SCAN predicts that WMoHf2O10 [Pm, No. 6] (remark: doubtful) has a hole effective mass (harmonic mean over directions) of 2.800 m₀.
r2SCAN+D3(BJ) gives a neutral Hf monovacancy (site 1 of 3) in Hf3S2Se2Te2 [C2, No. 5] (27-site supercell, all Δμ = 0 relative to the elemental phases) (remark: doubtful: the cell, or its vacuum, may be too small for this result) a formation enthalpy of 6.37 eV.
r²SCAN predicts that ZnCd2O3 [Imm2, No. 44] has an a of 3.421 Å, a cell length b of 10.41 Å and a c-axis length of 4.923 Å.
rVV10 gives a 2D sheet of ordered PtS0.5Se1.5 [P21/m, No. 11] (1L) an electron affinity (EA) of 4.62 eV.